Computed values

Calculations on Y₃Cu₄As₄ [#71] with r2SCAN yield a mean atomic volume of 18.4 Å³ per atom. Calculations on VFe₄AlSi₂ [#160] (-0.8% [0001] uniaxial strain) with CHGNet 0.3.0 (machine-learned potential) yield a mean atomic volume of 11.1 Å³ per atom. With PBEsol, we obtain for Al6MoO12 [R-3] a mean atomic volume of 9.1 Å³ per atom. Calculations on CdHgZn₂Te₄ [#39] (Cm configuration, 62% heteroatomic pairs) with r2SCAN yield a mean atomic volume of 31.8 Å³ per atom. Calculations on InAu3O6 [P-1] with PBEsol (remark: doubtful: it relaxed to a cell whose proportions differ from the given one's by over 8%) yield a mean atomic volume of 13.5 Å³ per atom. With PET-OMat-S (machine-learned potential), we obtain for TiRu5Al4 [P4/mmm] (at 10 GPa) a mean atomic volume of 13.2 Å³ per atom. With rev-vdW-DF2, we obtain for TaWPtS₆ [#8] a mean atomic volume of 19.0 Å³ per atom. Calculations on Lu₂RhCuGe₄ [#38] (-2% [010] uniaxial strain) with r2SCAN yield a mean atomic volume of 18.0 Å³ per atom. Calculations on ScTaCoSi₂ [#12] with MACE-MPA-0 (machine-learned potential) yield a mean atomic volume of 14.8 Å³ per atom. Calculations on Cu₂CoGeTe₄ [#121] with PBEsol (remark: not the ground state) yield a mean atomic volume of 25.2 Å³ per atom. Calculations on GaAlN2 [Pca21] with LDA yield a mean atomic volume of 10.7 Å³ per atom. With PBEsol, we obtain for Al7PAs2Sb4 [R3m] a mean atomic volume of 26.1 Å³ per atom. With PET-OMat-S (machine-learned potential), we obtain for Nb₂Mo₂AgCu₃ [#99] a mean atomic volume of 15.5 Å³ per atom. Calculations on Rb₂MgCdF₆ [#225] (-1% (001) biaxial strain) with HSE06 yield a mean atomic volume of 15.2 Å³ per atom. Calculations on SrIrRhO₆ [#162] with PBEsol yield a mean atomic volume of 13.6 Å³ per atom. With PET-OMat-S (machine-learned potential), we obtain for Pt₂Cu₂Mn [#166] (remark: not the ground state) a mean atomic volume of 14.0 Å³ per atom.